DFT results

Compound & Symmetry & Case & Method & Result & experiment \\
\hline
Li$_{3}$VO$_{4}$·8H$_{2}$O & #1 & - & r2SCAN+rVV10 and r2SCAN & strongest Raman line 3191 cm-1; strongest Raman line percent of area 8; strongest Raman line efficiency 34 ×10⁻⁹ per cm per sr; total Raman efficiency 420 ×10⁻⁹ per cm per sr; mean electronic permittivity 2.38 & - \\
SrAcAl$_{3}$O$_{7}$ & #35 & evaluated at temperature T = 600 K & r²SCAN & frequency below which heat is carried (50%) 56 cm-1; frequency below which heat is carried (90%) 388 cm-1 & - \\
δ′-niobium nitride & - & - & r²SCAN & resistivity at 300 K (a) 20 μΩ cm; resistivity at 300 K (c) 15 μΩ cm & NbN (fcc, Fm-3m): resistivity = 78 μΩ cm; NbN (phase not stated): resistivity = 58 μΩ cm \\
Ca$_{3}$Ga$_{2}$O$_{6}$ & #139 & free carriers (electrons) & r2SCAN + SOC & Seebeck coefficient at 300 K (doping 1e+18 per cm³) -396 μV/K; Seebeck coefficient at 300 K (doping 1e+19 per cm³) -207 μV/K; Seebeck coefficient at 300 K (doping 1e+20 per cm³) -72 μV/K & - \\
stillwellite-type PrGeBO$_{5}$ & #144 & - & HSE06 & electronic permittivity 3.28; refractive index 1.81; birefringence 0.050; reflectance below the gap 0.083; electronic polarisability 9.86 Å³ per formula unit & - \\
Sm$_{2}$O$_{2}$Se & #164 & - & r²SCAN & rms displacement at 298 K (Sm, c) 0.065 Å; rms displacement at 298 K (Sm, perpendicular to c) 0.065 Å; rms displacement at 298 K (O, c) 0.075 Å; rms displacement at 298 K (O, perpendicular to c) 0.078 Å; rms displacement at 298 K (Se, c) 0.070 Å; rms displacement at 298 K (Se, perpendicular to c) 0.077 Å & - \\
Ba$_{2}$ZnF$_{6}$ & #139 & free carriers (electrons) & r2SCAN + SOC & Seebeck coefficient at 300 K (doping 1e+18 per cm³) -426 μV/K; Seebeck coefficient at 300 K (doping 1e+19 per cm³) -234 μV/K; Seebeck coefficient at 300 K (doping 1e+20 per cm³) -81 μV/K; Seebeck coefficient at 300 K (doping 1e+21 per cm³) -19 μV/K & - \\
Mg$_{2}$ZnN$_{2}$ & #139 & evaluated at temperature T = 300 K & r²SCAN & cubic forces at classical thermal displacements percent of harmonic 16; four phonon percent of heat carrying phonons scattering 7; tunnelling percent of conductivity 1 & - \\